compound  space group  case  functional  remark  result
TiN  Fm-3m, no. 225  in the unit cell of VN  r²SCAN  -  average nearest-neighbor distance 2.053 Å; average distance from the Ti site to its 6 nearest neighbors 2.053 Å
VCl₃  -  2D form  r²SCAN  not the ground state  average nearest-neighbor distance 2.380 Å; distance between the outermost atomic planes 2.727 Å; unit-cell edge length a 6.052 Å; average distance from the V site to its 6 nearest neighbors 2.380 Å
SnPtS₄  -  2D form, uniaxially strained by +3% along a shortest lattice vector, transverse dimensions unchanged  r²SCAN  -  average nearest-neighbor distance 2.433 Å; distance between the outermost atomic planes 2.763 Å; shortest Pt–neighbor distance in the first coordination shell 2.398 Å; maximum first-shell Pt–neighbour separation r_max 2.422 Å
IrAgCuAl9  P4mm  +2.25% biaxial strain in the (001) plane, other dimensions held  GGA-PBEsol  -  average nearest-neighbor distance 2.766 Å; shortest Ag–neighbor distance in the first coordination shell 2.842 Å; maximum first-shell Ag–neighbour separation r_max 2.932 Å
BaPb₂As₂O₈  P1, no. 1  +2% biaxial strain in (010), no Poisson relaxation  GGA-PBEsol  -  average nearest-neighbor distance 1.890 Å; shortest Pb–neighbor distance in the first coordination shell 2.300 Å; maximum first-shell Pb–neighbour separation r_max 3.071 Å
AgHgIn₆  P-6m2, no. 187  -1.5% biaxial strain in (0001), no Poisson relaxation  GGA-PBEsol  -  average nearest-neighbor distance 3.164 Å; shortest Hg–neighbor distance in the first coordination shell 3.183 Å; maximum first-shell Hg–neighbour separation r_max 3.216 Å
TaVRu₂  P4/mmm, no. 123  -2.25% biaxial strain in (001), no Poisson relaxation  r²SCAN  -  average nearest-neighbor distance 2.578 Å; shortest Ru–neighbor distance in the first coordination shell 2.509 Å; maximum first-shell Ru–neighbour separation r_max 2.936 Å
RuCoSi₂  P2₁, no. 4  -4.5% biaxial strain in (001), no Poisson relaxation  GGA-PBEsol  -  average nearest-neighbor distance 2.275 Å; shortest Co–neighbor distance in the first coordination shell 2.274 Å; maximum first-shell Co–neighbour separation r_max 2.785 Å